{"compound": "NiAl2", "space_group": "Immm", "system": "(100) slab, thickness t = 6.2 Å", "method": "DFT (r2SCAN)", "remark": "doubtful", "E_vac − EF [eV]": 4.60}